| compound | symmetry | system | method | surface energy [J/m²] |
|---|---|---|---|---|
| tetragonal SrCuSeF (100) | P4/nmm | 8.0 Å thick film | HSE06 | 0.6 |